Computed values

Calculations on MgCdZn2O4 (P3m1) (P3m1 order with 30% unlike pairs) with MACE-MPA-0 (machine-learned potential) yield a formation energy of -1.7 eV per atom.
Calculations on orthorhombic Si2GeO6 (C222, no. 21) with SevenNet-0 (machine-learned potential) yield a formation energy of -2.4 eV per atom.
With PBE+D3(BJ), we obtain for orthorhombic WMo3S6Se2 (Pmm2, no. 25) a formation energy of -0.9 eV per atom.
Calculations on Sn2WTeS8 (Pmm2) with r2SCAN (remark: doubtful: it includes the strain energy of another functional's geometry) yield a formation energy of -0.1 eV per atom.
Calculations on tetragonal LaNbO4 (P-4m2, no. 115) with MACE-MPA-0 (machine-learned potential) yield a formation energy of -2.9 eV per atom.
Calculations on orthorhombic TiNbSi4 (Amm2, no. 38) with SevenNet-0 (machine-learned potential) yield a formation energy of -0.6 eV per atom.
Calculations on orthorhombic Ga5AlP3As3 (Pmm2, no. 25) with PBEsol yield a formation energy of -0.4 eV per atom.
Calculations on TbNiGa (Pnma) with PBE yield a formation energy of -0.6 eV per atom.